Calculated properties

With HSE06, we obtain for LaPtGe₂Si [I4mm, tetragonal] (remark: without LO-TO splitting) a highest optical phonon frequency at Γ of 363 cm⁻¹.
Calculations on ordered Mg₀.₆Zn₀.₄O [C2/m, monoclinic] ((010)-plane biaxial strain: -0.75%) with HSE06 (remark: without LO-TO splitting) yield a highest optical phonon frequency at Γ of 586 cm⁻¹.